First-principles data

1. Ti$_{3}$Li$_{2}$O$_{6}$ [C2/m, no. 12], element: Li: r2SCAN mean potential for lithium intercalation 1.65 V
2. W2CrB6 [P6/mmm]: r2SCAN site magnetic moment (max.) 2.31 μ_B, μ_0M_s 0.00 T, absolute DOS spin polarization at E$_{F}$ 0.0 %, energy by which FM order is favored over the best competing order -8 meV per magnetic atom
3. PdLuP [Pnma, no. 62]: r2SCAN magnetic moment 0.0 μB per atom
4. NH$_{4}$HPCl$_{3}$ [P$\bar{1}$, no. 2]: r2SCAN+D4 ρ 1.69 g/cc, energy relative to the most stable decomposition products 36 meV atom⁻¹
5. KAuCl2 [I4/mcm]: r2SCAN electronic contribution to the dielectric constant from r2SCAN 3.32
6. LaAgS [P4/nmm, no. 129]: HSE06 calculated electronic band gap 0.0 eV
7. Sr$_{3}$Li$_{4}$Ge$_{2}$N$_{6}$ [C2/m, no. 12]: r2SCAN calculated minimum direct band gap 2.62 eV
8. ScPt2Si [Cmcm]: r2SCAN ρ 12.11 g/cc, energy relative to the most stable decomposition products -16 meV atom⁻¹, cohesive energy E$_{c}$ 6.23 eV/atom, total DOS at the Fermi energy 0.25 per eV per atom